Computed values

| formula | space group | functional | enthalpy of mixing ΔH_mix from the P2/c end members ZrTiO4 and HfTiO4 [meV atom⁻¹] |
|---|---|---|---|
| HfZrTi2O8 | P2 | PET-MAD-S 1.6 (machine-learned potential) | 0.427 |